Compound, Space group, System, Theory, Result
HfTiSe4, Pmn21, on the lattice of HfTiS4, SCAN+rVV10, density of states within about 0.4 eV of the Fermi level 0.229 states/eV per atom
Al3InSe4, Pm-3m, -, r2SCAN+SOC, density of states within about 0.4 eV of the Fermi level 0.413 states/eV per atom; energy of mixing from InSe and AlSe in the Fm-3m structure 42.33 meV/atom
InGaY4Sb6, Cm, -, r2SCAN+SOC, density of states within about 0.4 eV of the Fermi level 0.178 states/eV per atom
CoInO4, P21/c, on the lattice of IrInO4, LDA, density of states within about 0.4 eV of the Fermi level 0.643 states/eV per atom; spin polarisation near the Fermi level -57.62 %; largest spin moment on one atom 0.996 μB
Sc3Ni6ZnIn2, Immm, -, HSE06, density of states within about 0.4 eV of the Fermi level 0.483 states/eV per atom; energy of mixing from ScNi2In and ScNi2Zn in the Fm-3m structure 6.867 meV/atom
BaPtSn, P-6m2, -, WC, density of states within about 0.4 eV of the Fermi level 0.822 states/eV per atom
HfMoGe, Pnma, +1% uniaxial strain along [010], r2SCAN, "density of states within about 0.4 eV of the Fermi level 0.413 states/eV per atom; energy relative to the unstrained cell 0.752 meV/atom; uniaxial stress, positive in tension 1.446 GPa"
Ta2AlW6Ti3, Imm2, -, SOGGA, density of states within about 0.4 eV of the Fermi level 0.927 states/eV per atom; energy of mixing from TaW2Ti and AlW2Ti in the Imm2 structure 28.34 meV/atom
TiSn3Se8, P2/m, +2.4% uniaxial strain along [100], rVV10, "density of states within about 0.4 eV of the Fermi level 0.368 states/eV per atom; energy relative to the unstrained cell 3.492 meV/atom; uniaxial stress, positive in tension 1.794 GPa"
Ca2HfZrSb4, P2/m, -, LAK, density of states within about 0.4 eV of the Fermi level 0.209 states/eV per atom
TaMo3Se7Te, P3m1, at 3 GPa, rVV10, density of states within about 0.4 eV of the Fermi level 0.257 states/eV per atom
Cd2GeSn3Se6, C2/m, -, LDA, density of states within about 0.4 eV of the Fermi level 0.183 states/eV per atom